{"compound": "Ru2FePb", "space_group": "Fm-3m", "system": "(110) surface, 11.0 Å film", "method": "LDA (VWN)", "remark": "doubtful: it includes the strain energy of another functional's geometry", "surface energy σ [J/m^2]": 1.8}
{"compound": "antifluorite Mg2Sn", "space_group": "Fm-3m", "system": "(111) surface, 15.7 Å film", "method": "SevenNet-0 (machine-learned potential)", "surface energy σ [J/m^2]": 0.5}
{"compound": "hexagonal MoRu(11-20) surface", "space_group": "P-6m2, no. 187", "system": "slab thickness = 5.5 Å", "method": "PBEsol", "surface energy σ [J/m^2]": 3.0}
{"compound": "tetragonal ordered RbCl0.5I0.5(110) surface", "space_group": "P4/mmm, no. 123", "system": "slab thickness = 14.6 Å", "method": "PBE+D3(BJ)", "remark": "doubtful: it includes the strain energy of another functional's geometry", "surface energy σ [J/m^2]": 0.2}
{"compound": "rhombohedral Al2CS(11-20) surface", "space_group": "R-3m, no. 166", "system": "slab thickness = 4.8 Å", "method": "PBE", "surface energy σ [J/m^2]": 1.6}
{"compound": "AlB2-type hafnium diboride(11-20) surface", "space_group": "P6/mmm, no. 191", "system": "slab thickness = 9.4 Å", "method": "r²SCAN", "surface energy σ [J/m^2]": 3.8}
{"compound": "zinc-blende AlP", "space_group": "F-43m", "system": "(110) surface, 9.7 Å film", "method": "PW91", "remark": "doubtful: it includes the strain energy of another functional's geometry", "surface energy σ [J/m^2]": 1.0}
{"compound": "rocksalt tin telluride(110) surface", "space_group": "Fm-3m, no. 225", "system": "slab thickness = 4.5 Å", "method": "MACE-MPA-0 (machine-learned potential)", "surface energy σ [J/m^2]": 0.1}
{"compound": "anti-CdI2-type tantalum hemicarbide(10-10) surface", "system": "slab thickness = 13.4 Å", "method": "PET-OMat-S (machine-learned potential)", "surface energy σ [J/m^2]": 3.2}
{"compound": "tetragonal Ru3Ga(100) surface", "space_group": "I4/mmm, no. 139", "system": "slab thickness = 5.6 Å", "method": "r²SCAN", "surface energy σ [J/m^2]": 2.6}
{"compound": "GeSiC2", "space_group": "R3m", "system": "(11-20) surface, 4.7 Å film", "method": "PBEsol", "surface energy σ [J/m^2]": 2.0}
{"compound": "monoclinic ordered Sc0.5Al0.25In0.25N(010) surface", "space_group": "Cm, no. 8", "system": "slab thickness = 7.8 Å", "method": "r2SCAN+D3(BJ)-ATM", "remark": "doubtful: it includes the strain energy of another functional's geometry", "surface energy σ [J/m^2]": 2.7}
{"compound": "hexagonal ordered Mg0.5Zn0.5O(11-20) surface", "space_group": "P-6m2, no. 187", "system": "slab thickness = 3.5 Å", "method": "PBEsol", "surface energy σ [J/m^2]": 1.1}
{"compound": "Ir2Al9", "space_group": "P21/c", "system": "(001) surface, 4.4 Å film", "method": "PBE", "surface energy σ [J/m^2]": 1.6}
{"compound": "In3GaP4", "space_group": "Cm", "system": "(010) surface, 6.1 Å film", "method": "MACE-MPA-0 (machine-learned potential)", "surface energy σ [J/m^2]": 0.6}
{"compound": "CoTe2", "space_group": "Pnnm", "system": "(010) surface, 12.4 Å film", "method": "r²SCAN", "remark": "doubtful: it includes the strain energy of another functional's geometry", "surface energy σ [J/m^2]": 0.2}
{"compound": "rhombohedral ordered Mg0.5Hg0.5S0.75Se0.25(11-20) surface", "space_group": "R3m, no. 160", "system": "slab thickness = 8.4 Å", "method": "PBE", "surface energy σ [J/m^2]": 0.3}
{"compound": "HgTe", "space_group": "F-43m", "system": "(110) surface, 6.9 Å film", "method": "PBEsol", "surface energy σ [J/m^2]": 0.2}
{"compound": "FeCoB2", "space_group": "Pmn21", "system": "(100) surface, 9.0 Å film", "method": "PET-OMat-S (machine-learned potential)", "surface energy σ [J/m^2]": 3.0}
{"compound": "tetragonal AgAlTe2 (silver aluminum telluride)", "space_group": "I-42d, no. 122", "system": "(110) surface, slab thickness = 6.6 Å", "method": "PBEsol+D3(BJ)", "remark": "doubtful: it includes the strain energy of another functional's geometry", "surface energy σ [J/m^2]": 0.6}
{"compound": "tetragonal Zr2CN(110) surface", "space_group": "P4/mmm, no. 123", "system": "slab thickness = 11.6 Å", "method": "PET-OMAD-S (machine-learned potential)", "surface energy σ [J/m^2]": 1.6}
{"compound": "tetragonal Co2Cu2Al(001) surface", "space_group": "I4/mmm, no. 139", "system": "slab thickness = 14.6 Å", "method": "PBEsol", "remark": "doubtful: it includes the strain energy of another functional's geometry", "surface energy σ [J/m^2]": 2.1}
{"compound": "rhombohedral VTaC2(11-20) surface", "space_group": "R-3m, no. 166", "system": "slab thickness = 4.6 Å", "method": "PBE", "surface energy σ [J/m^2]": 3.3}
{"compound": "TlAlSSe", "space_group": "R3m", "system": "(11-20) surface, 5.5 Å film", "method": "PET-OMAD-S (machine-learned potential)", "surface energy σ [J/m^2]": 0.3}